r2SCAN+rVV10 run on 8-formula-unit perovskite BaZrO₃ cell containing 1 Sc and 1 Nb in place of Zr atoms, most stable ordering identified (C2/m), optimized at zero stress (remark: not checked against measurements; its symmetry isn't settled) finished: share of O in the valence band edge = 0.99, share of Nb in the conduction band edge = 0.51, share of Zr in the conduction band edge = 0.37, share of O in the conduction band edge = 0.09